DFT results

When scandium orthotantalate [P-1, #2] (+1.5% uniaxial strain along [100], other dimensions held) is calculated with DFT-PBEsol, the mean distance to the nearest neighbour is 1.990 Å, the shortest distance from Sc to its first shell of neighbours is 2.081 Å and the longest distance from Sc to its first shell of neighbours is 2.241 Å.

When Ga6P4SbAs [Pm, #6] (-3.6% biaxial strain in the (001) plane, other dimensions held) is calculated with DFT-PBEsol, the mean distance to the nearest neighbour is 2.327 Å, the shortest distance from Sb to its first shell of neighbours is 2.494 Å and the longest distance from Sb to its first shell of neighbours is 2.555 Å.